Calculated properties

Calculations on MoCrIr$_{6}$ (P4/mmm) with r2SCAN meta-GGA yield a calculated band gap of 0.00 eV.

Calculations on InRhI$_{6}$ (C2) with HSE06 hybrid DFT yield a calculated band gap of 2.12 eV.

With HSE06 hybrid DFT, we obtain for Li$_{2}$NpCl$_{6}$ (P4$_{2}$/mnm) a calculated band gap of 3.47 eV.

With r2SCAN+U, we obtain for RbKPuF$_{6}$ (P$\bar{3}$1c) a calculated band gap of 2.26 eV.

Calculations on Sr2AgAu3Sb4 (P-4m2) with r2SCAN+rVV10 yield a calculated band gap of 0.00 eV.

With HSE06 hybrid DFT, we obtain for KTlH$_{2}$Cl$_{4}$ (I422) a calculated band gap of 5.04 eV.

With r2SCAN+rVV10, we obtain for K$_{4}$Mg$_{3}$Cl$_{10}$ (I4/mmm) a calculated band gap of 5.52 eV.

With r2SCAN+U, we obtain for CaV(BO$_{3}$)$_{2}$ (P$\bar{1}$) a calculated band gap of 1.02 eV.